formula & system & method & distance from central Cd to ligand H [Å] & bond angle ∠(H–Cd–H) [degrees] \\
\hline
gaseous CdH2 & name: cadmium dihydride & ωB97X-D3(BJ) & 1.677 & 180 \\
gaseous CdH2⁺ & doublet, cation of: cadmium dihydride & ωB97X-D3(BJ) & 1.763 & 127 \\